cubic Zn$_4$P$_6$ON$_{12}$ (I$\bar{4}$3m, cubic); DFT-r2SCAN; shear modulus G: 91.2 GPa; tensile modulus: 232 GPa; Poisson's ratio: 0.27; theoretical density: 4.06 g/cc; bulk modulus of elasticity: 169 GPa; A$_U$: 0.21
Ag2F5 (C2/m); DFT-r2SCAN; shear modulus G: 11.9 GPa; tensile modulus: 31.7 GPa; Poisson's ratio: 0.33; theoretical density: 5.19 g/cc; bulk modulus of elasticity: 28.2 GPa; A$_U$: 13
orthorhombic Sr$_4$Ag$_3$Al (Pmm2, orthorhombic); DFT-r2SCAN; shear modulus G: 11.3 GPa; tensile modulus: 30.0 GPa; Poisson's ratio: 0.32; theoretical density: 4.51 g/cc; bulk modulus of elasticity: 27.7 GPa; A$_U$: 1.6
C2H10CeCl3O3 (P-1); r2SCAN+rVV10; shear modulus G: 7.0 GPa; tensile modulus: 19.0 GPa; Poisson's ratio: 0.35; theoretical density: 2.47 g/cc; bulk modulus of elasticity: 19.5 GPa; A$_U$: 10
monoclinic Co$_3$Mn$_3$Ti$_2$O$_{16}$ (Cm, monoclinic); r2SCAN+U; shear modulus G: 80.5 GPa; tensile modulus: 205 GPa; Poisson's ratio: 0.28; theoretical density: 4.71 g/cc; bulk modulus of elasticity: 151 GPa; A$_U$: 0.19
triclinic Ni$_6$OF$_{11}$ (P1, triclinic); r2SCAN+U; shear modulus G: 42.9 GPa; tensile modulus: 115 GPa; Poisson's ratio: 0.34; theoretical density: 4.81 g/cc; bulk modulus of elasticity: 122 GPa; A$_U$: 3.0
NiIrGa2 (P4/mmm); DFT-r2SCAN; shear modulus G: 61.4 GPa; tensile modulus: 167 GPa; Poisson's ratio: 0.36; theoretical density: 12.5 g/cc; bulk modulus of elasticity: 204 GPa; A$_U$: 2.0
tetragonal Y$_3$PdAg$_2$ (P4/mmm, tetragonal); DFT-r2SCAN; shear modulus G: 29.4 GPa; tensile modulus: 78.4 GPa; Poisson's ratio: 0.33; theoretical density: 7.08 g/cc; bulk modulus of elasticity: 78.9 GPa; A$_U$: 0.04
monoclinic Cu$_2$B$_2$Se$_3$S (C2, monoclinic); DFT-r2SCAN; shear modulus G: 56.8 GPa; tensile modulus: 144 GPa; Poisson's ratio: 0.27; theoretical density: 5.37 g/cc; bulk modulus of elasticity: 103 GPa; A$_U$: 0.57
Y2CoGa (Amm2); DFT-r2SCAN; shear modulus G: 21.6 GPa; tensile modulus: 58.1 GPa; Poisson's ratio: 0.35; theoretical density: 5.71 g/cc; bulk modulus of elasticity: 62.4 GPa; A$_U$: 2.5
monoclinic HfNbCoSi$_2$ (C2/m, monoclinic); DFT-r2SCAN; shear modulus G: 115 GPa; tensile modulus: 288 GPa; Poisson's ratio: 0.25; theoretical density: 8.68 g/cc; bulk modulus of elasticity: 188 GPa; A$_U$: 0.21
triclinic Ca$_3$Fe$_7$Si$_6$O$_{24}$ (P1, triclinic); r2SCAN+U; shear modulus G: 76.8 GPa; tensile modulus: 198 GPa; Poisson's ratio: 0.29; theoretical density: 4.17 g/cc; bulk modulus of elasticity: 155 GPa; A$_U$: 0.04